* triply O-backbonded Ge dangling bond near the interface of nitrogen-incorporated GeO2 on Ge(001), 5.1 angstroms inside the GeO2 (amorphous) from interface 1: HISS (remark: one site in one model; shallow levels aren't counted; the defect moves or rebonds away from this site) stable charge with the Fermi level at the VBM of Ge 1 e, stable charge with the Fermi level at the CBM of Ge -1 e
* a Ge dangling bond (backed by three Ge) near the interface of HfO2 on Ge(001), 0.6 Å into the Ge from interface 2, the lower (001) face of Ge against HfO2: HISS (remark: one site in one model; shallow levels aren't counted) stable charge with the Fermi level at the VBM of Ge 0.00 e, stable charge with the Fermi level at the CBM of Ge -1 e